Simulation summary

1. GaB$_{3}$N$_{4}$ (space group Imm2, #44), pressurized to 3 GPa: DFT-LDA calculated VBM–CBM gap 1.1 eV
2. MgCd$_{2}$S$_{2}$Se (space group P3m1, #156), -1.6% (11$\bar{2}$0) biaxial strain: DFT (PBEsol) calculated VBM–CBM gap 1.0 eV